DFT results

r2SCAN+rVV10 run on RbSH (space group P21/m) finished: pressure coefficient of the band gap dE_g/dP = 145 meV/GPa, calculated band gap volume deformation potential = -2.10 eV, calculated slope of the minimum direct gap vs. ln(V/V0) = -2.10 eV, bulk modulus (K) = 14.5 GPa
r2SCAN+rVV10 run on Li3Sc3TiTe8 (space group R-3m, rhombohedral) finished: E_above_hull = 39 meV/atom, cohesive energy per atom = 4.07 eV per atom, crystallographic density Dx = 5.07 g/cm³, formation energy with SOC = -1.235 eV per atom
r²SCAN run on Ba2CaPuO6 (space group C2/m) finished: absolute value of the spin moment μS at the Pu site (SOC included) = 0.03 μB
r²SCAN run on MnPd2Ag (space group I4/mmm) finished: EFG Vzz (Mn) = -1.40 ×10²¹ V/m², EFG asymmetry (Mn) = 0.00, absolute value of the nuclear quadrupole coupling constant of manganese = 11.1 MHz, maximum manganese nuclear quadrupole resonance (NQR) frequency = 3.34 MHz, EFG Vzz (Pd) = 4.94 ×10²¹ V/m², EFG asymmetry (Pd) = 0.00
r²SCAN run on Ir (space group R-3m) finished: shear modulus = 188 GPa, modulus of elasticity in tension = 484 GPa, Poisson's ratio (μ) = 0.29, crystallographic density Dx = 22.4 g/cm³, bulk modulus (K) = 377 GPa, AU = 0.31; vs observed: Ir (A1 (fcc), Fm-3m): shear modulus 208.88 GPa; Ir (Fm-3m): density 22.4 g/cm³ (from specific gravity); Ir (fcc, Fm-3m): Young's modulus 517 GPa (293 K, static), Poisson's ratio 0.26 (293 K), bulk modulus 355 GPa
HSE06 run on Y2Si3O3N4 (space group P-421m, tetragonal) finished: calculated Eg^dir = 4.79 eV, bandgap calculated with spin–orbit coupling (SOC) = 4.10 eV
r²SCAN run on Mg3InGa4 (space group Pmma, orthorhombic) finished: In 5s orbital occupancy per atom = 1.2, DOS-weighted average of E − EF over occupied In 5s states = -5.07 eV, In 5p orbital occupancy per atom = 2.1, DOS-weighted average of E − EF over occupied In 5p states = -4.39 eV, Ga 4s orbital occupancy per atom = 1.4, DOS-weighted average of E − EF over occupied Ga 4s states = -5.72 eV
r²SCAN run on La3Au4Zn7 (space group C2/m) finished: stiffness coefficient c11 = 135 GPa, stiffness coefficient c12 = 62.8 GPa, stiffness coefficient c13 = 59.5 GPa, stiffness coefficient c22 = 139 GPa, stiffness coefficient c23 = 77.0 GPa, stiffness coefficient c33 = 117 GPa
r²SCAN run on Ca2Mg7 (space group R-3m) finished: density of states at the Fermi energy = 0.52 per eV per atom
r²SCAN run on Ir2GaAl (space group P4/mmm, tetragonal) finished: reflectance (λ = 450 nm) = 41 %, reflectance (λ = 550 nm) = 43 %, reflectance (λ = 633 nm) = 47 %, reflectance (λ = 650 nm) = 47 %
HSE06 run on Cs2SO3 (space group P-3m1, trigonal) finished: calculated energy band gap = 5.58 eV
r²SCAN run on Ca2YSn9 (space group P4/mmm) finished: real dielectric function ε1(633 nm) = -29, imaginary relative permittivity (2nk) at 633 nm = 23
r2SCAN+rVV10 run on Ag2CuBr3 (space group P3m1, trigonal) finished: conduction-band effective mass parallel to the ab plane = 0.24 m0, electron effective mass along [001] = 0.18 m0
HSE06 run on CuRh3O6 (space group Cmmm, orthorhombic) finished: max. abs. magnetic moment per Cu atom (within atomic spheres) = 0.73 μB, max. abs. magnetic moment per Rh atom (within atomic spheres) = 0.27 μB
r²SCAN run on Sc2Fe3Ir (space group R-3m, rhombohedral) finished: calculated energy band gap = 0.00 eV
r²SCAN run on Sr2Mg3InSn4 (space group P-4m2, tetragonal) finished: heat of formation = -0.44 eV per atom
r²SCAN run on Ir2ZrIn (space group I4/mmm, tetragonal) finished: wavelength of the reflectance dip = 590 nm, reflectivity at the dip = 47 %
r²SCAN run on BaCl2·2H2O (space group P21/c, monoclinic) finished: energy offset between the first and second valence bands = 0.00 eV
r²SCAN run on Ba3Ir4In4 (space group I-43m, cubic) finished: In 5p orbital occupancy per atom = 2.4, DOS-weighted average of E − EF over occupied In 5p states = -2.35 eV
r²SCAN run on Mg8IrIn2 (space group Immm) finished: shear modulus = 26.8 GPa, modulus of elasticity in tension = 68.1 GPa, Poisson's ratio (μ) = 0.27, crystallographic density Dx = 4.43 g/cm³, bulk modulus (K) = 49.4 GPa, AU = 1.5
r²SCAN run on HfZr5N6 (space group C2/m, monoclinic) finished: bulk modulus B0 = 266 GPa
r²SCAN run on Pt2AgIn4 (space group R-3m) finished: heat of formation = -0.43 eV per atom
r²SCAN run on CaLa4Y3S8 (space group R-3m, rhombohedral) finished: EFG Vzz (Ca) = 0.29 ×10²¹ V/m², EFG asymmetry (Ca) = 0.00, absolute value of the nuclear quadrupole coupling constant of calcium = 0.290 MHz, maximum calcium nuclear quadrupole resonance (NQR) frequency = 0.062 MHz, EFG Vzz (Y) = 0.61 ×10²¹ V/m², EFG asymmetry (Y) = 0.49
r2SCAN+rVV10 run on La8Bi3Sb3 (space group C2, monoclinic) finished: ρλ product along the least favorable axis = 41.8 ×10⁻¹⁶ Ω m², spin polarization of the current = 7 %
HSE06 run on cubic CsPbBr3 (space group Pm-3m) finished: calculated Eg^dir = 2.13 eV, bandgap calculated with spin–orbit coupling (SOC) = 0.82 eV, calculated lowest direct bandgap including spin-orbit interaction = 0.82 eV
r²SCAN run on Pd4Pt5Ge4 (space group I4/m, tetragonal) finished: volume-normalized absorption cross section of a small nanosphere in water (400–700 nm) = 17 μm²/μm³, volume-normalized absorption cross section of a small nanosphere in water (700–1350 nm) = 5.3 μm²/μm³
r²SCAN run on SrAl2Sn2 (space group P-3m1, trigonal) finished: color coordinate L* = 76, CIE 1976 a* coordinate = 1, color parameter b* = -7, C*ab = 7
r2SCAN+U shifted to the HSE06 gap run on MgV2O2F6 (space group P1, triclinic) finished: long-wavelength index of refraction = 1.63, clamped-ion dielectric permittivity ε(∞) = 2.67, n at 589 nm = 1.68, optical birefringence (λ → ∞) = 0.299, 589 nm birefringence = 0.357, Abbe number = 18
r²SCAN run on Hf6Ni7Ga16 (space group Fm-3m, cubic) finished: ⟨q_Bader⟩(Hf) = 1.31 e, ⟨q_Bader⟩(Ni) = -0.65 e, ⟨q_Bader⟩(Ga) = -0.21 e
r²SCAN run on LaSc2MgAu4 (space group R-3m, rhombohedral) finished: reflectance (λ = 450 nm) = 45 %, reflectance (λ = 550 nm) = 54 %, reflectance (λ = 633 nm) = 68 %, reflectance (λ = 650 nm) = 70 %
r²SCAN run on Ga4Bi (space group Imma, orthorhombic) finished: shortest Ga–Ga bond length = 2.67 Å, minimum gallium–bismuth bond distance d_min = 2.87 Å
r²SCAN run on SrAu10In2 (space group Fmmm, orthorhombic) finished: density of states at the Fermi energy = 0.28 per eV per atom